DFT results

crystal	symmetry	method	ΔE_mix vs. Cm HfPt2Se5Te and Cm HfPt2S5Te [meV/atom]
HfPt2Se2S3Te	Cm	r2SCAN+D3(BJ)	-7.872